Computed values

Formula & Space group & Case & Functional & Remark & Result \\
\hline
face-centered cubic iridium & - & V$_{Ir}$-mediated In$_{Ir}$ diffusion, path: the lowest for long-range travel & PBEsol & - & activation barrier for hopping 2.95 eV \\
ruthenium adatom on the mixed aluminum–ruthenium termination of CsCl-type RuAl(211) & - & without surface reconstruction & PBEsol & the same calculation in r2SCAN missed its lab check on pure metals' adatoms; its lowest form is Ru on Al's site plus Al adatom; this ideal face wouldn't be stable in equilibrium; uses lower magnetic states in which it wasn't relaxed & E$_{m}$ (∥ [01$\bar{1}$]) 2.00 eV; diffusion barrier along [01$\bar{1}$] measured from the lowest-energy metastable state on the pathway 1.09 eV; transition-state energy relative to the unreconstructed defect for migration along [01$\bar{1}$] 1.04 eV; migration energy barrier transverse to [01$\bar{1}$] 1.90 eV; hopping barrier across [01$\bar{1}$] measured from the deepest metastable state on the hop path 0.98 eV; saddle-point energy for hopping across [01$\bar{1}$], referenced to the unreconstructed defect 0.94 eV \\
AuAl & P21/m & Au vacancy, cell with β = 92° & r2SCAN & this method missed its lab check on diffusion in compounds; a lower path may exist; the path runs obliquely to this direction & activation energy for migration across (100) 1.33 eV; Q = E$_{f}$ + E$_{m}$ across (100), stoichiometric crystal, 300 °C 2.08 eV; activation energy for migration across (001) 1.33 eV; Q = E$_{f}$ + E$_{m}$ across (001), stoichiometric crystal, 300 °C 2.08 eV \\
trigonal ditantalum carbide & P$\bar{3}$m1, trigonal & Si diffusion via vacancies, Ta-site substitutional–vacancy pair, vacancy also on the Ta site & PBEsol on r²SCAN geometries & not checked against measurements; activation energies built on it missed their lab check & migration barrier within the (001) plane 3.43 eV; E$_{m}$ (3D), upper bound 4.96 eV; highest saddle-point energy for solute jumps, relative to the most stable solute–vacancy pair 3.43 eV \\
hexagonal Ta$_{5}$N$_{6}$ & P6$_{3}$/mcm, hexagonal & Al$_{i}$ diffusion & r2SCAN & not checked against measurements; the ideal crystal is unstable in this method; a lower path may be missing & migration barrier within the (001) plane 3.58 eV; E$_{m}$ (3D), upper bound 9.40 eV; E$_{sol}$ of Al at the highest saddle point (μ_Al = E$_{bulk}$) 4.42 eV \\
tetragonal Nb$_{4}$N$_{3}$ & I4/mmm, tetragonal & Co$_{i}$ diffusion & PBEsol on r²SCAN geometries & not checked against measurements & migration barrier in all three dimensions 3.88 eV; E$_{sol}$ of Co at the highest saddle point (μ_Co = E$_{bulk}$) 6.12 eV \\
Cu & Fm-3m & Si migration by the vacancy mechanism, path: the lowest for long-range travel, on Cu's site, paired with a vacancy of Cu & r2SCAN & - & activation barrier for hopping 0.77 eV \\
diffusion of the Ni self-interstitial along the (011) twin boundary in MnP-type NiSi & - & - & PBEsol & not checked against measurements & activation energy for migration along [100] 1.28 eV; activation energy for migration along [01$\bar{1}$] 1.19 eV \\